{"compound": "4H-SiC", "space_group": "P63mc", "system": "started as P63mc (form 1)", "method": "DFT (PBE)", "remark": "doubtful: it includes the strain energy of another functional's geometry", "relative energy E_rel (reference: R3m structure) [meV/atom]": -0.09}